First-principles data

crystal  system  theory  remark  result
amorphous SiO2 with 4.1 OH per nm²  reaction O-H* + MoO2Cl2 → O-MoO2Cl* + HCl at a full inhibitor layer of phenylphosphonic acid (bound by PhPO3H2 + OH* → PC6H6O3* + H2O; 3.4 per nm²), less one molecule per cell,, 1.45 nm² cell  rev-vdW-DF2//r2SCAN+rVV10  not checked against measurements; one patch of a glass that a learned potential made; the slab has a lower form  ETS − E(separated reactants) 0.29 eV; activation barrier from the adsorbed state 1.45 eV; reaction energy before product desorption, relative to the separated reactants 0.26 eV; ΔE_rxn (separated reactants → separated products) 0.20 eV
clean (110) surface of tungsten  reaction HfCpCl3 → Hf(C5H5)Cl2* + Cl* (HfCpCl3 = trichloro(cyclopentadienyl)hafnium) at a full inhibitor layer of aniline (bound by aniline → C6H6N* + ½ H2; 2.7 per nm²), supercell area of 1.48 nm²  rev-vdW-DF2//r2SCAN+rVV10  not checked against measurements; the top may be a constrained point on the way into the layer  ETS − E(separated reactants) -0.51 eV
bare a-HfO2  reaction [C6H5N]H* + Ru(EtCp)2 → [C6H5N]Ru(EtCp)* + EtCpH (Ru(EtCp)2 = bis(ethylcyclopentadienyl)ruthenium) at a full inhibitor layer of aniline (bound by aniline → C6H6N* + H*; 1.7 per nm²), supercell area of 1.19 nm²  optB88-vdW//r2SCAN+rVV10  not checked against measurements; one patch of a glass that a learned potential made  ETS − E(separated reactants) 2.02 eV; reaction energy before product desorption, relative to the separated reactants 1.12 eV; ΔE_rxn (separated reactants → separated products) 1.83 eV
bare TiN(100)  reaction AlHMe2 → C2H6Al* + H* (by C-H scission, on the surface's metal atoms; AlHMe2 = hydridodimethylaluminium) at a full inhibitor layer of aniline (bound by aniline → C6H6N* + ½ H2; 4.5 per nm²), less one molecule per cell,, 1.78 nm² cell  optB88-vdW//r2SCAN+rVV10  not checked against measurements  ETS − E(separated reactants) 0.49 eV; activation barrier from the adsorbed state 2.32 eV; increase in TS energy caused by the inhibitor, relative to the uninhibited surface, each at its best site 0.96 eV; reaction energy before product desorption, relative to the separated reactants -0.65 eV